We ran r2SCAN+rVV10 on Y3CuAs2O2 (P21/m) and found that its formation energy is -2.4 eV per atom.

We ran r2SCAN on Ba2GaSe3 (barium gallium selenide) (P21) and found that its formation energy is -1.8 eV per atom.